Crystal & Symmetry & Theory & Remark & Total magnetic moment per atom [μB per atom] \\
\hline
Cu$_{2}$FeAlO$_{4}$ & P$\bar{3}$m1, #164 & r2SCAN+U & - & 0.0 \\
Dy$_{4}$MgAl$_{2}$ZrO$_{12}$ & P$\bar{1}$, #2 & r2SCAN+rVV10 & 4f moments left out & 0.0 \\
CuSb$_{2}$ & Fm$\bar{3}$m, #225 & r2SCAN+rVV10 & - & 0.0 \\
BaDyAuSe$_{3}$ & Cmcm, #63 & r2SCAN+rVV10 & 4f moments left out & 0.0 \\
Cs$_{3}$SrSiS$_{4}$I & P2$_{1}$/c, #14 & DFT (r2SCAN) & - & 0.0 \\
Sb2B3N3 & P321 & r2SCAN+rVV10 & - & 0.0 \\
Sc$_{4}$SeS$_{5}$ & Pmmm, #47 & r2SCAN+rVV10 & - & 0.0 \\
LiNi$_{3}$O$_{4}$ & Pm$\bar{3}$m, #221 & r2SCAN+U & the magnetic order is undecided & 0.2 \\
KHI2 & Pnnm & r2SCANh & - & 0.0 \\
Sc2Ti3O9 & Cmc21 & DFT (r2SCAN) & - & 0.0 \\
LiNbTcN3 & P63mc & DFT (r2SCAN) & - & 0.0 \\
LiGaO$_{2}$ & Cm, #8 & DFT (r2SCAN) & - & 0.0 \\